DFT results

crystal & symmetry & functional & result \\
\hline
tetragonal thorium nitride iodide & P4/nmm & HSE06 hybrid DFT & calculated minimum direct band gap 3.73 eV \\
rhombohedral Ni(OH)F & R3m & r2SCAN+U+rVV10 & barrier height for layer gliding 4.90 meV/Å^2; interlayer sliding barrier (at the harder gap if there are two) 4.90 meV/Å^2 \\
monoclinic HfWO$_4$ & C2/m & r2SCAN+rVV10 & total magnetic moment per atom 0.00 μ_B/atom \\
orthorhombic ScNiCu & Imma & r2SCAN meta-GGA & bulk modulus B 137 GPa \\
orthorhombic Ti$_2$Rh$_5$Sn & Pbam & r2SCAN+rVV10 & total magnetic moment per atom 0.00 μ_B/atom \\
triclinic Li$_2$V$_2$Si$_5$O$_{13}$ & P-1 & r2SCAN meta-GGA & bulk modulus B 87 GPa \\
CoAl7W8O32 & Cm & r2SCAN+U & shear modulus 153 GPa; elastic modulus 384 GPa \\
orthorhombic Sr$_3$CuGe$_2$ & Pnma & r2SCAN+rVV10, harmonic & softest optical mode frequency at the Γ point (r2SCAN, negative for an unstable mode) 28 cm^-1; maximum Γ-point phonon frequency ω$_{max}$ (r²SCAN, no non-analytic term correction) 167 cm^-1; r2SCAN minimum phonon frequency ω$_{min}$ over cell-doubling modes (< 0 if imaginary) 18 cm^-1; frequency of the leading phonon instability in r²SCAN (negative, 0 if no mode is unstable) 0 cm^-1; r²SCAN maximum phonon frequency ω$_{max}$ 176 cm^-1; average phonon frequency ⟨ω⟩ calculated with r2SCAN 112 cm^-1 \\
monoclinic Li$_3$Cr$_2$VO$_6$ & C2/m & r2SCAN meta-GGA & bulk modulus B 136 GPa \\
Ag3Sn2Ge3P6 & I-43m & r2SCAN+rVV10 & total magnetic moment per atom 0.00 μ_B/atom \\
monoclinic titanium(IV) carbonate & P2$_1$/c & HSEsol & cell volume per atom 11.9 Å^3/atom \\
triclinic CoTe$_7$Se$_8$O$_{32}$ & P1 & r2SCAN meta-GGA & D$_{calc}$ 4.64 g/cm^3; energy above the lowest-energy combination of other phases 36 meV/atom; cohesive energy of the solid 3.62 eV/atom \\